DFT results

Formula; Symmetry; System; Method; Remark; Result
gallium zinc oxide (amorphous, 1 Ga per 1 Zn); -; "Ga atom (neighbours O at 1.82, 1.83, 1.88 and 1.91 Å; nearest metal Zn at 3.03 Å; 4.11 Å from the defect) at an O vacancy holding one H (charge 0; as H on metal; the missing O was bonded to 1 Ga and 3 Zn; nearest metals Zn at 2.0 Å, Zn at 2.0 Å, Ga at 2.0 Å, Zn at 2.1 Å and Zn at 3.6 Å)"; r2SCAN; "not checked against measurements; a learned potential made the glass; this method's Ga and In couplings were 30 to 70% too small in two measured radicals; the isotropic part lacks core polarization; this form is never the stable one in HSE06"; "Ga-69 isotropic HFCC 73.2 MHz; ⁶⁹Ga hyperfine tensor principal component with the smallest absolute value 68.5 MHz; intermediate-magnitude principal component of the gallium-69 hyperfine interaction 69.2 MHz; largest-magnitude principal value of the ⁶⁹Ga hyperfine tensor 81.9 MHz"
a-HfO₂ between platinum (111) contacts; -; "O atom (bonded to 3 Hf at 2.00 to 2.10 Å; 3.4 Å into the amorphous HfO2 from the electrode's outer plane) in a stack"; LAK ΔSCF on r2SCAN geometries; "atoms' shifts narrowly missed their lab check; one small model of the interface; the stack has a lower, rebuilt form; the oxide's binding energies are probably too high"; XPS binding energy of O 1s with respect to the Fermi level, calibrated to a single experimental line 529.34 eV
m-ZrO₂(1̄11) surface hydroxylated with 4.5 bridge-bonded OH per nm²; -; "reaction O-H* + O-Zr(C5H5)(NMe2)2* → (O)2Zr(C5H5)(NMe2)* + HNMe2 (later ligand exchange; following O-H* + ZrCp(NMe2)3 → O-Zr(C5H5)(NMe2)2* + HNMe2; the grafted Zr is bonded to two O of the surface), 1.33 nm² cell"; r2SCAN+rVV10; -; "R(H-N) in the transition-state geometry, new bond 1.40 Å; R(Zr-O) in the transition-state geometry, new bond 2.95 Å; d(O–H) at the TS (bond cleaved) 1.19 Å; transition-state interatomic distance of the Zr–N bond broken in the reaction, smaller of two values 2.23 Å; TS bond length of the longer of the two Zr–N bonds that are cleaved 4.46 Å; lower bound on the TS imaginary frequency 970 cm-1"
amorphous HfO₂ surface with an OH density of 6.7 nm⁻²; -; "methoxo(methyl)bis(methylcyclopentadienyl)hafnium adsorbed on a full inhibitor layer of (dimethylamino)trimethylsilane (bound by SiMe3(NMe2) + H* → SiC3H9* + C2H7N; 2.5 per nm²), less one molecule per cell,, 1.19 nm² cell"; transition-state theory on optB88-vdW//r2SCAN+rVV10; "not checked against measurements; one patch of a glass that a learned potential made; with estimated vibrations"; "Arrhenius activation energy for molecular desorption (250 °C) 1.30 eV; decadic logarithm of the molecular desorption rate constant in s⁻¹ at 150 °C 3.2; decadic logarithm of the molecular desorption rate constant in s⁻¹ at 250 °C 6.2; decadic logarithm of the molecular desorption rate constant in s⁻¹ at 350 °C 8.2"
the aqueous cleavage of the Si-F bond of Si(OH)3-F by water; -; 3 further explicit waters, in pure water, associative path; r2SCAN-D4/SMD//B3LYP-D4; this method missed its lab check; "relative Gibbs energy of the pre-reactive complex (25 °C, separated reactants as zero) 1.6 kJ/mol; Gibbs free energy of the first transition state (Si-O bond formation and 2 H transfers) relative to the separated reactants at 25 °C 45.3 kJ/mol; Gibbs free energy of the intermediate (adduct) relative to the separated reactants at 25 °C 34.3 kJ/mol; ΔG(isolated reactants → transition state 2) for cleavage of the Si–F bond at 25 °C 66.4 kJ/mol; relative free energy of the product complex (PC) at 25 °C, with the sum of the isolated reactants set to zero 18.5 kJ/mol"
PH₂* → PH* + H* on Ir(111); -; -; rev-vdW-DF2; this method missed its lab check; intrinsic activation energy of the surface step, from the adsorbed reactant 0.25 eV
amorphous phase of In-Ga-Zn-O with 2:1:1 cation stoichiometry; -; "Ga atom (bonded to 4 O; 3.65 Å from the defect) at an O vacancy holding one H (charge +1; as H on metal; the missing O was bonded to 3 In and 1 Ga; nearest metals In at 2.0 Å, Ga at 2.0 Å, In at 2.7 Å, In at 3.3 Å and Ga at 3.6 Å)"; LAK on r2SCAN geometries; "such values missed their lab check; a learned potential made the glass"; nuclear quadrupole coupling constant C_Q of ⁷¹Ga 18.2 MHz
interstitial Mo in a-SiOₓ with stoichiometry parameter x = 1.5; -; Fermi level at mid-gap; PBEsol on r2SCAN geometries; "not checked against measurements; the glass is a bond-switching model; no lower charge was tried"; minimum-energy charge state q 0.00 e
H absorbed interstitially just under the Si-terminated IrSi(011) surface; -; axes b < a < c, 1.3 H atoms/nm², most stable site up to 2.15 Å deep; rev-vdW-DF2; -; "largest shift in a host atom's position 0.22 Å; host deformation energy 0.14 eV"
beta-Si3N4; P63/m; C on Si's site next to interstitial O, charge -1, spin 1/2, about C1 symmetry, nucleus: Si with 4 N at 1.71 to 1.74 Å, 1.71 Å from the atom with the most spin; HSE06; "this charge is never the stable one; the isotropic part lacks core polarization"; "isotropic hyperfine constant a(²⁹Si) 31.7 MHz; axial component b of the ²⁹Si hyperfine tensor (A∥ = a + 2b) -1.28 MHz"
gas-phase dissociative ionization e⁻ + AlBr3(PMe3) → AlBr2(PMe3) + Br⁺ + 2 e⁻; -; -; r2SCAN-D4//ωB97X-D3(BJ); not checked against measurements; thermochemical onset at 0 K 16.26 eV
hydrogen-terminated silicon (100)-(2×1) with one hydrogen atom at each end of every dimer; -; band of the Si-H stretch of SiH bonded to three Si (one mode per cell) at the reacting site after the step Si-H* + HfCp(NMe2)3 → Si-Hf(C5H5)(NMe2)2* + HNMe2, 1.2 nm² cell; PBEsol; "not checked against measurements; the product may have lower forms; rough, from few k-points"; integrated IR absorption intensity per cell, summed over both in-plane polarisations 27 km/mol